Calculated properties

Formula & Symmetry & Functional & Static permittivity \\
\hline
CrTa$_2$O$_6$ & P2$_1$/c & r²SCAN+U and HSE06 & 31 \\